wurtzite aluminium nitride, calcium–zirconium defect pair (CaAl–ZrAl), charge -1, spin 1/2, about Cs symmetry, nucleus: Ca with 4 N at 2.19 to 2.26 Å, part of the defect, 3.23 Å from the atom with the most spin by HSE06 hybrid DFT (remark: the isotropic part lacks core polarization) => ⁴³Ca hyperfine tensor eigenvalue of smallest absolute value -0.53 MHz, intermediate-magnitude principal value of the ⁴³Ca hyperfine tensor 1.41 MHz, largest principal ⁴³Ca hyperfine interaction constant by absolute value 1.81 MHz